Computed values

Q: What does r2SCAN shifted to the HSE06 gap give for MgBiO$_3$ (space group P2$_1$/c)?
A: The calculated energy difference ΔE (absorption onset minus band gap) is 0.38 eV, the direct absorption onset at α = 10 μm⁻¹ is 2.74 eV, the direct-transition absorption coefficient α(589 nm) is 0.00 per μm and the ideal solar cell efficiency for a 0.5 μm thick absorber with direct absorption only is 6.8 %.

Q: What does r2SCAN shifted to the HSE06 gap with spin–orbit coupling give for Cd$_3$Te$_2$S (space group P3m1)?
A: The calculated energy difference ΔE (absorption onset minus band gap) is 0.01 eV, the direct absorption onset at α = 10 μm⁻¹ is 2.86 eV, the direct-transition absorption coefficient α(589 nm) is 5.4 per μm and the ideal solar cell efficiency for a 0.5 μm thick absorber with direct absorption only is 20.0 %.